Computed values

Compound; Case; Functional; Remark; log10 k_fwd (s⁻¹) at 200 °C; log10 k_fwd (s⁻¹) at 300 °C; log10 k_fwd (s⁻¹) at 400 °C
reaction Cu(hfac)2* → Cu(hfac)* + hfac* on Al-terminated θ-CuAl2(001) precovered with 21.9 Cu per nm²; 1.83 nm² cell, hfac: hexafluoroacetylacetonate; harmonic transition-state theory on r2SCAN+rVV10//rev-vdW-DF2; "the same calculation in rev-vdW-DF2 missed its lab check on clean surfaces' barriers; the surface itself rearranges; the layer rearranges into a lower form than its reference; it may split as it lands; counts from the reactant's rearranged layer; the layer is metastable; only an estimate, as no saddle converged; may be too fast, as any rise to the separated fragments isn't counted"; 10.9; 11.2; 11.3